Mo1 S5 Se1 W2 in Cm was studied in PBE+D3(BJ), where its enthalpy of formation equals -0.91 eV per atom. Within DFT-PBE, P substituting for C in Ga2CO in P3m1 (1 in 9) is found to have an average DOS within approximately ±0.4 eV of the Fermi level of 0.101 states/eV per atom.